Simulation summary

## C9H8BrNO2 (P-1)
HSE06+D3 results
maximum first-shell bond length around hydrogen: 1.093 angstrom